Compound, Symmetry, Functional, Electronic dielectric constant, Lattice contribution to the static dielectric constant, RI, Optical birefringence, Below-gap reflectance, Electronic part of the polarisability (α_el) [Å³ per formula unit]
Ag2AlBO4, "I-4, #82", r²SCAN, 4.17, 5.92, 2.04, 0.020, 0.117, 10.7